[PBEsol] individual chromium adatom on the surface of monolayer 1T-HfS2 (remark: the same calculation in r2SCAN+rVV10 missed its lab check on metal adatoms; a closer site of lower spin may have been missed): adsorption energy from the free atom (negative if bound) = -3.180 eV
[r2SCAN+rVV10] individual aluminum adatom on the surface of monolayer 1T-ZrS2 (remark: this method missed its lab check on metal adatoms; may depend on the cell and k-mesh): adsorption energy from the free atom (negative if bound) = -2.708 eV
[RPBE] lone In adatom on Ti-terminated TiN(111) with nothing else adsorbed (remark: the same calculation in r2SCAN+rVV10 missed its lab check on metal adatoms; the slab's magnetism may be an artefact): adsorption energy from the free atom (negative if bound) = -2.553 eV
[r2SCAN+rVV10] single Co adatom on a 1-ML pseudomorphic Cu overlayer on Rh(111) (remark: this method missed its lab check on metal adatoms; the slab's magnetism may be an artefact; the added element's arrangement is assumed): adsorption energy from the free atom (negative if bound) = -3.369 eV
[RPBE] Mn adatom on Ni(100) (remark: the same calculation in r2SCAN+rVV10 missed its lab check on metal adatoms): adsorption energy from the free atom (negative if bound) = -3.126 eV
[PBEsol] a single Na adatom on Au(111) (remark: the same calculation in r2SCAN+rVV10 missed its lab check on metal adatoms): adsorption energy from the free atom (negative if bound) = -2.447 eV
[RPBE] a single Ga adatom on Ti(0001) (remark: the same calculation in r2SCAN+rVV10 missed its lab check on metal adatoms): adsorption energy from the free atom (negative if bound) = -2.895 eV
[r2SCAN+rVV10] a single Os adatom on bare InP(110) (remark: this method missed its lab check on metal adatoms; a lower site may have been missed; the adatom is metastable, as it's lower once it enters or rearranges the surface): adsorption energy from the free atom (negative if bound) = -3.944 eV
[r2SCAN+rVV10] single adatom of Co on Ta(110) with one quarter of its top-layer sites taken by Zr (remark: this method missed its lab check on metal adatoms; functionals disagree on its spin; the slab's magnetism may be an artefact; the added element's arrangement is assumed): adsorption energy from the free atom (negative if bound) = -4.789 eV
[r2SCAN+rVV10] one adsorbed Sn atom on the bare (110) surface of InAs (remark: this method missed its lab check on metal adatoms; the adatom is metastable, as it's lower once it enters or rearranges the surface): adsorption energy from the free atom (negative if bound) = -2.517 eV
[rev-vdW-DF2] single Pd adatom on diamond(111):H with every top C atom bearing one H (remark: the same calculation in r2SCAN+rVV10 missed its lab check on metal adatoms): adsorption energy from the free atom (negative if bound) = -0.950 eV
[r2SCAN+rVV10] a single Ir adatom on Ag(111) under 3% of biaxial tension (remark: this method missed its lab check on metal adatoms; functionals disagree on its spin): adsorption energy from the free atom (negative if bound) = -3.366 eV
[rev-vdW-DF2] single Sb adatom on 4H-SiC(0001), with one H on each top Si atom (remark: not checked against measurements; it has partly or wholly broken a bond of the surface): adsorption energy from the free atom (negative if bound) = -1.236 eV
[r2SCAN+rVV10] Mg adatom on Ir(111) (remark: this method missed its lab check on metal adatoms): adsorption energy from the free atom (negative if bound) = -2.995 eV
[r2SCAN+rVV10] single Ru atom adsorbed on the bare (-111) surface of monoclinic HfO2 (remark: this method missed its lab check on metal adatoms; the adatom is metastable, as it's lower once it enters or rearranges the surface): adsorption energy from the free atom (negative if bound) = -2.915 eV
[r2SCAN+rVV10] Pd adatom on Nb(110) (remark: this method missed its lab check on metal adatoms): adsorption energy from the free atom (negative if bound) = -5.022 eV
[RPBE] lone Ti atom adsorbed on Mo(110) with both in-plane lattice constants expanded by 1.5% (remark: the same calculation in r2SCAN+rVV10 missed its lab check on metal adatoms): adsorption energy from the free atom (negative if bound) = -4.666 eV
[HSE06+D3(BJ)//r2SCAN+rVV10] Cr_1 on monolayer WSe2 (remark: the same calculation in r2SCAN+rVV10 missed its lab check on metal adatoms): adsorption energy from the free atom (negative if bound) = -0.951 eV
[RPBE] single adatom of Co on Cu(111) with one quarter of its top-layer sites taken by Ti (remark: the same calculation in r2SCAN+rVV10 missed its lab check on metal adatoms; the adatom is metastable, as it's lower once it enters or rearranges the surface; functionals disagree on its spin; the added element's arrangement is assumed): adsorption energy from the free atom (negative if bound) = -3.041 eV
[PBEsol] single Ta adatom on monolayer h-BN under 1.5% of biaxial tension (remark: the same calculation in r2SCAN+rVV10 missed its lab check on metal adatoms; functionals disagree on its spin): adsorption energy from the free atom (negative if bound) = -1.260 eV
[r2SCAN+rVV10] one adsorbed O atom on the bare (100) surface of TaC (remark: not checked against measurements): adsorption energy from the free atom (negative if bound) = -6.217 eV
[rev-vdW-DF2] one adsorbed Zr atom on the bare (10-10) surface of AlN (remark: the same calculation in r2SCAN+rVV10 missed its lab check on metal adatoms): adsorption energy from the free atom (negative if bound) = -4.859 eV
[PBEsol] Sn adatom on W(110) (remark: the same calculation in r2SCAN+rVV10 missed its lab check on metal adatoms): adsorption energy from the free atom (negative if bound) = -4.812 eV
[RPBE] homoepitaxial Pt adatom on Pt(111) under 1.5% biaxial tensile strain (remark: the same calculation in r2SCAN+rVV10 missed its lab check on metal adatoms; the program warned about an electronic state): adsorption energy from the free atom (negative if bound) = -4.038 eV